Calculations on RuOCp adsorbed on Ru(10-11) with optB88-vdW//rev-vdW-DF2 (remark: the same calculation in rev-vdW-DF2 missed its lab check) yield a ΔE_form (ref. Ru(s), CH4(g), H2O(g), H2(g)) of 4.04 eV. Calculations on CCH2CH2C adsorbed on the Ir(111) surface precovered with 5.8 × 10^14 O atoms/cm² (periodic surface cell of 1.03 square nanometres) with optB88-vdW//rev-vdW-DF2 (remark: the same calculation in rev-vdW-DF2 missed its lab check on clean surfaces) yield a formation energy relative to CH4(g) and H2(g) of 3.59 eV and a ΔE_ads relative to the clean surface (positive = weaker adsorption) of 0.82 eV. With rev-vdW-DF2, we obtain for CH2C adsorbed on Rh(111) with a precoverage of 6.0 CO nm⁻² (periodic surface cell of 1.01 square nanometres) (remark: this method missed its lab check on clean surfaces) a formation energy relative to CH4(g) and H2(g) of 1.58 eV and a ΔE_ads relative to the clean surface (positive = weaker adsorption) of -0.01 eV. With optB88-vdW//rev-vdW-DF2, we obtain for CH3C(CH)CH3 adsorbed on Mo(110) (remark: the same calculation in rev-vdW-DF2 missed its lab check) a formation energy relative to CH4(g) and H2(g) of 2.05 eV.